Simulation summary

- Ta(NtBu)(NEt2)3 adsorbed on chlorinated rutile TiO2(110), with 2.6 terminal Cl and 2.6 bridging Cl per nm², coverage 0.44 per nm², intact: rev-vdW-DF2//r2SCAN+rVV10 (remark: not checked against measurements; its spin isn't that in which it was relaxed; the gap nearly closes, so it's sensitive to the cell and method; depends on the slab's thickness) adsorption energy (negative if bound) -1.41 eV
- NO on hydroxylated β-Ga2O3(010) with 5.8 nm⁻² terminal and 5.8 nm⁻² bridging OH, not dissociated, surface concentration 0.73E14 cm-2: RPBE-D3//r2SCAN+rVV10 (remark: not checked against measurements) adsorption energy (negative if bound) -0.20 eV
- Ni(dmap)2 adsorbed on Al-terminated Ni2Al3(10-11), dmap: 1-dimethylamino-2-propoxide: RPBE//rev-vdW-DF2 (remark: the same calculation in rev-vdW-DF2 missed its lab check) adsorption energy (negative if bound) -3.44 eV, formation energy (against Ni(s), CH4(g), H2O(g), NH3(g) and H2(g)) 9.14 eV
- MgCp2 adsorbed on bare θ-TaN(0001), ending in Ta, coverage 1.12 per nm², intact: vdW-DF2 (remark: the same calculation in r2SCAN+rVV10 missed its lab check; partly dissociated, with a bond stretched by over 18%; the surface is metastable, as it has a lower form; at best metastable, as a reacted form is lower in r2SCAN+rVV10) adsorption energy (negative if bound) -1.92 eV
- HCOOH adsorbed on Ir(111) precovered with 7.8 CO per nm², 1.03 nm² cell: rev-vdW-DF2 (remark: this method missed its lab check on clean surfaces) adsorption energy (negative if bound) -0.51 eV, change in adsorption energy from the clean surface (positive if weaker) 0.23 eV
- adsorption of MoO2Cl2 on InP(100)-(2×2) with P–P dimers, each bonded to one H, not dissociated, surface concentration 0.72E14 cm-2: r2SCAN+rVV10 (remark: not checked against measurements) adsorption energy (negative if bound) -1.12 eV
- CO adsorbed on bare IrO2(110), coverage 0.83 per nm², intact: r2SCAN+rVV10 (remark: this method missed its lab check; the thin slab distorts) adsorption energy (negative if bound) -2.64 eV
- CH3NHCCH on Al/Cu-terminated θ-CuAl2(101): rev-vdW-DF2 (remark: this method missed its lab check) adsorption energy (negative if bound) -2.65 eV, formation energy (against CH4(g), NH3(g) and H2(g)) 3.32 eV
- CH3NCH2 adsorbed on Si-terminated Mo3Si(110) precovered with 8.9 C per nm², 1.35 nm² cell: RPBE//rev-vdW-DF2 (remark: the same calculation in rev-vdW-DF2 missed its lab check on clean surfaces; the surface itself rearranges; may include a further rebuilding of the surface) adsorption energy (negative if bound) -0.59 eV, change in adsorption energy from the clean surface (positive if weaker) 0.10 eV
- CH4 on Si(111) terminated by one F atom per surface Si atom, not dissociated, surface concentration 0.87E14 cm-2: HSE06-D3//r2SCAN+rVV10 (remark: not checked against measurements; an idealized termination) adsorption energy (negative if bound) -0.10 eV
- Al(N(CH3)2)F2 fragment on the aluminum-terminated NiAl(100) surface: r2SCAN+rVV10//rev-vdW-DF2 (remark: the same calculation in rev-vdW-DF2 missed its lab check) adsorption energy (negative if bound) -3.38 eV, formation energy (against Al(s), CH4(g), NH3(g), HF(g) and H2(g)) -4.17 eV
- CH3F* on Al-terminated D0₂₃ (tI16) ZrAl3(110): RPBE//rev-vdW-DF2 (remark: the same calculation in rev-vdW-DF2 missed its lab check) adsorption energy (negative if bound) 0.04 eV, formation energy (against CH4(g), HF(g) and H2(g)) 1.25 eV
- H2O2 on the (101) surface of α-cristobalite SiO2 carrying 4.9 F atoms per nm², not dissociated, surface concentration 0.61E14 cm-2: HSE06-D3//r2SCAN+rVV10 (remark: not checked against measurements) adsorption energy (negative if bound) -0.31 eV
- HNMe2 adsorbed on GaN(10-10), with one OH on each top Ga and one H on each top N, coverage 1.01 per nm², intact: rev-vdW-DF2//r2SCAN+rVV10 (remark: not checked against measurements) adsorption energy (negative if bound) -0.68 eV
- atomic N adsorbed on bare tetragonal SrTiO3(001), SrO-ended, coverage 0.83 per nm²: rev-vdW-DF2//r2SCAN+rVV10 (remark: not checked against measurements; the real surface's reconstruction is left out; a bond of the surface opens) adsorption energy (negative if bound) -2.58 eV, adsorption energy (against half a free N2 molecule) 2.58 eV
- CHCCHCHCHO/Pt(111): optB88-vdW//rev-vdW-DF2 (remark: the same calculation in rev-vdW-DF2 missed its lab check) adsorption energy (negative if bound) -3.04 eV, formation energy (against CH4(g), H2O(g) and H2(g)) 5.90 eV
- atomic Cl adsorbed on Si-terminated CoSi2(111) precovered with 9.9 Cl per nm², 1.12 nm² cell: rev-vdW-DF2 (remark: this method missed its lab check on clean surfaces; the surface itself rearranges; the layer rearranges into a lower form than its reference; the layer has a lower arrangement that the search missed; may include a further rebuilding of the surface) adsorption energy (negative if bound) -2.54 eV
- adsorbed SiCl4 on the Si-terminated tetragonal-phase WSi2(112) slab with a preadsorbed N(CH3)2 coverage of 4.0 nm⁻², supercell area of 1.24 nm²: RPBE//rev-vdW-DF2 (remark: the same calculation in rev-vdW-DF2 missed its lab check on clean surfaces) adsorption energy (negative if bound) 0.33 eV, change in adsorption energy from the clean surface (positive if weaker) 0.10 eV
- Ru(CO)4 on the (0001) surface of ruthenium precovered with 3.9 CO species per nm², supercell area of 1.02 nm²: rev-vdW-DF2 (remark: this method missed its lab check on clean surfaces; a ligand is bound by another atom than usual; an adsorbed state may be short-lived) adsorption energy (negative if bound) -4.10 eV
- atomic Cl on Si-terminated tetragonal MoSi2(112) with 1.8 C6H6 per nm² preadsorbed, supercell area of 1.65 nm²: rev-vdW-DF2 (remark: this method missed its lab check on clean surfaces; an adsorbed state may be short-lived) adsorption energy (negative if bound) -3.70 eV
- adsorbed SiH2I2 on the Si-terminated (111) surface of C54-phase TiSi2 at a CH3 precoverage of 10.3 nm⁻², supercell area of 1.36 nm²: rev-vdW-DF2 (remark: this method missed its lab check on clean surfaces; the surface itself rearranges; the layer rearranges into a lower form than its reference; the layer has a lower arrangement that the search missed; may include a further rebuilding of the surface) adsorption energy (negative if bound) -0.45 eV
- ZnEt2 adsorbed on bare amorphous HfO2, coverage 0.84 per nm², intact: ωB97M-V//r2SCAN+rVV10 (remark: not checked against measurements; one small patch, and a learned potential made the glass; at best metastable, as a reacted form is lower in r2SCAN+rVV10) adsorption energy (negative if bound) -1.86 eV
- CH3Br adsorbed on Si-terminated HfSi(210) (axes b < c < a): rev-vdW-DF2 (remark: this method missed its lab check) adsorption energy (negative if bound) -0.87 eV, formation energy (against CH4(g), HBr(g) and H2(g)) -0.11 eV
- Si2Cl6 adsorbed on hydroxylated wurtzite ZnO(0001), with 5.6 bridging OH per nm², coverage 0.92 per nm², intact: r2SCAN+rVV10 (remark: not checked against measurements; the slab has an unscreened polarization field; at best metastable, as a reacted form is lower in r2SCAN+rVV10; a bond of the surface opens) adsorption energy (negative if bound) -2.20 eV